First-principles data

Compound; Symmetry; Case; Method; K_0 [GPa]
As2NiW; P6_3/mmc, #194; using the NiWP2 cell parameters; DFT-PBEsol; 319
CsCoS2; R3m; -; MACE-MPA-0 (machine-learned potential); 61